DFT results

formula & space group & system & functional & remark & result \\
\hline
CH2CHCHC on Pt(111) & - & - & rev-vdW-DF2 & - & sum of net atomic Bader charges over the adsorbate -0.07 e; work function change upon adsorption at one adsorbate per 1.29 nm² -0.78 eV; ω_max of the adsorbate (harmonic) 3059 cm⁻¹ \\
the gas-phase dissociative ionization e⁻ + YCl3(C2H4) → YCl2(C2H4) + Cl⁺ + 2 e⁻ & - & - & CCSD(T)//ωB97X-D3(BJ) & not checked against measurements & thermochemical threshold E_th(0 K) 17.81 eV \\
parallel bilayer of HfSe2 on ZrSe2 midway between AbC AbC and AbC BcA stacking & - & sites labeled bottom to top, uppercase for anions and lowercase for cations, strained to the same lattice parameter & rev-vdW-DF2 & not checked against measurements; sensitive to the choice of valence shells & energy difference ΔE from the AbC AbC configuration 33.54 meV per unit cell; vdW gap d_vdW (atomic plane to atomic plane) 3.174 Å \\
SiF3CH3 on W(110) & - & - & detailed balance with unit sticking on optB88-vdW//rev-vdW-DF2 & the same calculation in rev-vdW-DF2 missed its lab check on binding energies & lg(k_des/s⁻¹) at T = 200 °C 11.7; lg(k_des/s⁻¹) at T = 300 °C 12.3; lg(k_des/s⁻¹) at T = 400 °C 12.6 \\
NbSi2 & P6222 & substitutional P (P_Nb) in the off-centre configuration & DFT-PBEsol & not checked against measurements & ΔE_f relative to the most stable P site (Nb-rich limit set by E_f = 0 for a native defect) 6.62 eV; ΔE_f relative to the most stable P site (Si-rich limit set by E_f = 0 for a native defect) 0.07 eV; relative formation energy of P (most stable site = 0) at chemical potentials midway between the two limits 3.35 eV \\
gas-phase dissociative ionization e⁻ + NbF4(NHMe) → NbF3(NHMe) + F⁺ + 2 e⁻ & - & - & B2GP-PLYP-D3(BJ)//ωB97X-D3(BJ) & not checked against measurements & thermochemical threshold E_th(0 K) 22.79 eV \\
w-BeO:Mg with Mg at 25% of cation sites & - & single-domain, fully relaxed Be36Mg12O48 supercell, one special quasi-random structure & r2SCAN+rVV10 & not checked against measurements & elastic modulus C11 334 GPa; elastic modulus C12 130 GPa; elastic modulus C13 118 GPa; elastic modulus C33 314 GPa; elastic modulus C44 107 GPa \\
NH2(a) → NH(a) + H(a) on the Mo(111) facet & - & - & RPBE//rev-vdW-DF2 & - & activation barrier relative to the adsorbed reactant 1.14 eV \\
Cu2O(100) with 5.6×10¹⁴ cm⁻² bridging OH (copper native oxide model) & - & reaction [C2H5O]* + HfCl4 → Cl* + [C2H5O]HfCl3 at a full inhibitor layer of ethanol (bound by EtOH + OH* → C2H5O* + H2O; 5.6 per nm²), less one molecule per cell,, 1.43 nm² of surface per supercell & rev-vdW-DF2//r2SCAN+rVV10 & not checked against measurements; in the adsorbed product the ligand only bridges to the surface; other bonds change too & reaction energy before product desorption, relative to the separated reactants -0.42 eV \\
TaN & Fm-3m & randomly located tantalum vacancy defects (V_Ta), defect-to-lattice-site ratio 12.0:100, corresponding to 24% of the tantalum positions & LDA on PBEsol geometries & the perfect host distorts too & electronic density of states at the Fermi energy, N(E_F) 0.20 states/(eV atom) \\
Si-I & - & Cu at a substitutional site (CuSi), most stable geometry for each charge state & DFT-r2SCAN & the spin is unsure & relaxation volume at charge -1, Fermi level at the top of the valence band -4.5 Å³; relaxation volume for q = -1, E_F at the CBM -1.7 Å³; lower bound over defect orientations of the formation energy change per unit tensile biaxial strain in the (001) plane, charge -1, Fermi level at VBM -110 meV/%; max. slope of formation energy vs. (001) biaxial tensile strain across orientational variants of the defect, q = -1, E_F = VBM 107 meV/%; strain sensitivity of the defect formation energy under [110] uniaxial tensile stress, signed minimum over orientations (q = -1, Fermi level at VBM) -52 meV/%; maximum strain derivative of the defect formation energy over orientations, uniaxial tension along [110], charge state -1, Fermi level at the VBM 50 meV/% \\
supported cluster of 4 tungsten atoms on bare β-Mo2N(001) & - & most stable 3D or vertical isomer & DFT-PBEsol & - & shortest W-W internuclear distance in the cluster 2.45 Å; shortest distance to a surface N atom 2.03 Å; overall charge state of the cluster from Bader charge analysis 0.30 e; cluster-projected net spin moment, Hirshfeld scheme 0.0 μB; cluster adhesion energy referenced to the unrelaxed gas-phase cluster in its supported shape (positive means bound) 11.39 eV \\
AlMe2Cl adsorbed on AlN(10-10), with one F on each top Al and one H on each top N & - & coverage 1.08 per nm², intact & r2SCAN+rVV10 & not checked against measurements & adsorption energy with respect to 1/2 (AlMe2Cl)2(g) -0.46 eV \\
HCHO(ads) on clean Co(0001) & - & 1.19 intact molecules per nm² & r2SCAN+rVV10 & - & E_def(surface) 0.15 eV; deformation energy of the adsorbate 1.32 eV; ΔE_int of the deformed adsorbate and slab -2.83 eV; adsorption energy contribution from nonlocal vdW correlation -0.24 eV; ΔZPVE upon adsorption 0.08 eV; ω_max of the adsorbate (harmonic) 3145 cm⁻¹ \\
the reaction SiHBr* → SiH* + Br* on Si-terminated C49-TiSi2(021) (axes a < c < b) & - & - & harmonic transition-state theory on RPBE//rev-vdW-DF2 & - & lg(k_fwd/s⁻¹) at 200 °C 10.8; lg(k_fwd/s⁻¹) at 300 °C 11.1; lg(k_fwd/s⁻¹) at 400 °C 11.4; log10 of the backward rate constant in site⁻¹ s⁻¹ at 300 °C and unit coverages 6.7 \\
a-SiO2 (4.1 Si-CH3/nm²) & - & I atom (bonded to Si of the surface) of reacted HfI4 (split into HfI3 (on O) and I (on Si)), adsorption density 0.69 nm⁻² & r2SCAN on r2SCAN+rVV10 geometries & one small patch, and a learned potential made the glass; other products may be lower & ground-state partial charge on I from Bader analysis -0.59 e; final-state partial charge on I from Bader analysis, including the charge of the core hole 0.10 e; number of electrons gained by the adsorbate on core-hole formation from Bader analysis, which overestimates the charge transfer 0.26 \\
S_W point defect in 1L Janus WSSe (2H), free-standing & - & - & dielectric-dependent range-separated hybrid r2SCAN & an unsure charge correction; such values missed their lab check & (1−/2−) defect level above the top of the valence band 2.87 eV; (1−/2−) defect level below the bottom of the conduction band -0.10 eV; ε(-1/-2) vs. vacuum -3.25 eV \\
TiN & Fm-3m & Co on Ti's site at the top of the slip by 1/2[1-10] on (110) & PBEsol on r2SCAN geometries & not checked against measurements & segregation energy at the site closest to the fault plane (negative = bound) -0.759 eV \\
gas-phase dissociation BMeI → BI + CH3 & - & - & r2SCAN-D4//ωB97X-D3(BJ) & not checked against measurements & bond dissociation energy at 0 K 3.17 eV \\
H2O on the fully Si–H terminated 4H-SiC(0001) surface & - & 1.02 intact molecules per nm² & RPBE-D3//r2SCAN+rVV10 & not checked against measurements & energy of adsorption, negative when adsorption is favorable -0.11 eV \\
amorphous phase of In-Ga-Zn-O with 3:1:2 cation stoichiometry & - & H on metal at an O vacancy holding one H (charge +1) & DFT-r2SCAN & such values missed their lab check, which had only other elements; a learned potential made the glass; some sites aren't minima in HSE06; some sites include a lasting rearrangement of the glass & site-averaged ²H NMR quadrupolar coupling magnitude C_Q (19 sites) 0.051 MHz; unsigned quadrupolar coupling C_Q of the ²H nucleus, lowest value among 19 sites 0.032 MHz; maximum magnitude of the ²H quadrupolar coupling constant C_Q over 19 sites 0.073 MHz; 1σ spread in the magnitude of C_Q(²H) across 19 sites 0.011 MHz; size of the quadrupole coupling C_Q of ²H (mean over the 4 sites where it's bonded to 2 In) 0.055 MHz; size of the quadrupole coupling C_Q of ²H (mean over the 3 sites where it's bonded to 3 In) 0.042 MHz \\
zincblende InP & F-43m & Ti substitutional on In (TiIn), net charge +1 e & DFT-HSE06 & - & distance between Ti and its 4 nearest P neighbours 2.42 Å; k_stretch(Ti–P) for the 4 nearest P atoms 6.6 eV/Å² \\
clean Si-Co-Si trilayer-terminated CoSi2(111) & - & surface Si atom (bonded to 4 Co; 2.9 Å below the surface's top heavy atom; one of 9 alike) & r2SCAN on r2SCAN+rVV10 geometries & - & ground-state partial charge on Si from Bader analysis 0.67 e; final-state partial charge on Si from Bader analysis, including the charge of the core hole -0.37 e \\
gas-phase dissociative ionization e⁻ + InMe2(OMe) → InMe(OMe)⁺ + CH3 + 2 e⁻ & - & - & PBE0-D3(BJ)//ωB97X-D3(BJ) & not checked against measurements & thermochemical threshold E_th(0 K) 9.11 eV \\
Mo–O bond cleavage in MoO2(OH)-OMoO2OH (a cluster model of MoO3) by H2SO4 in aqueous solution & - & microsolvated by 3 additional H2O, c(preassociated etchant) = 1 mol/L, entering ligand first adds to the metal center & LC-ωPBE-D3(BJ)/SMD//B3LYP-D4 & this method missed its lab check; no saddle was found, so a constrained structure stands in for it; in ωB97M-V/SMD it lies below a neighboring minimum, so is no barrier from that side; includes the metal's uptake of water; the metal may hold too few waters; forms with a further bridge, which can be much lower, were left out & G(TS2) − G(separated reactants) for the Mo–O bond-breaking step at 25 °C 33.3 kJ mol⁻¹ \\
α-Al2O3 & R-3c & P substitutional on Al (PAl), charge -3, spin 1/2, about C1 symmetry, nucleus: P with 2 O at 1.87 to 1.94 Å, part of the defect and with the most spin & DD-PBE0 on HSE06 geometries & this charge is never the stable one; the isotropic part lacks core polarization & isotropic component of the phosphorus-31 hyperfine tensor 54.8 MHz; dipolar ³¹P hyperfine coupling T (A∥ = A_iso + 2T) 265 MHz \\
(-111) face of β-ZrF4 & - & reaction Zr* + 4 F* + 2 CH4(g) → Zr vacancy + ZrF2(CH3)2(g) + 2 HF(g) at a top Zr atom (originally bonded to 6 F), periodic surface cell, 1.80 nm² in area & ωB97M-V//r2SCAN+rVV10 & r2SCAN+rVV10 missed its lab check on which materials etch & net reaction energy per atom removed 7.51 eV \\
gallium interstitial in hydrogenated silicon nitride glass (SiN:H), 20 at.% hydrogen & - & charge state +1, averaged over cells & DD-PBE0 on r2SCAN geometries & not checked against measurements; the glass is a bond-switching model; a lower path may be missing; the guest binds to a flaw of the glass in some cells & barrier for 10 Å migration out of its deepest site 2.24 eV \\
a free-standing (-111) film of 6 cation layers cut from monoclinic (P21/c) HfO2 & - & bare, doped with 1 Mg for Hf and 1 O vacancy per 44 Å² cell, dopants in the middle layers & PBEsol on r2SCAN+rVV10 geometries & not checked against measurements & solution energy (taking up rock-salt MgO and giving off monoclinic HfO2) 1.953 eV per Mg; doping-induced change in vacuum-level offset (absolute value) 0.18 eV \\
gas-phase dissociative electron attachment e⁻ + ZnCl(dmp) → ZnCl + dmp⁻ & - & dmp: 3-dimethylaminopropyl & PBE0-D3(BJ)//ωB97X-D3(BJ) & not checked against measurements & thermochemical threshold E_th(0 K) 3.56 eV \\
HfO2 & Pca21 & Si substitutional on Hf (SiHf), charge +1, spin 1/2, about C1 symmetry, nucleus: Si with 6 O at 1.78 to 1.87 Å, part of the defect, 1.78 Å from the atom with the most spin & PBEsol on HSE06 geometries & the electron may be partly the host's own & Voronoi spin population of the atom -0.009 electrons \\
interfacial Co in the Mo(110)/Ta-TaN(0001) coincidence interface (Ta-terminated TaN, WC structure type) & - & 1 solute per 1.05 nm², 15:14 surface unit cell match, twist angle 0.4°, TaN strain 1.4% and -0.7% & RPBE & not checked against measurements; an idealized interface, with no sites tried inside the TaN & minimum segregation energy over all sites, relative to a substitutional site in bulk Mo (negative if bound) -0.36 eV \\